DFT results

When MoF4(ads) on hex. MoSi2(10-11) (Si-term.) is calculated with detailed balance with unit sticking on rev-vdW-DF2 (remark: this method missed its lab check on binding energies; the surface itself rearranges), the log10 k_des(200 °C) in s⁻¹ is -8.2, the log10 k_des(300 °C) in s⁻¹ is -3.4 and the log10 k_des(400 °C) in s⁻¹ is 0.0.

We ran detailed balance with unit sticking on rev-vdW-DF2 on Al/Sc-terminated Al3Sc(111) with adsorbed C2H2 (remark: this method missed its lab check on binding energies) and found that its log10 k_des(200 °C) in s⁻¹ is -7.7, its log10 k_des(300 °C) in s⁻¹ is -3.4 and its log10 k_des(400 °C) in s⁻¹ is -0.4.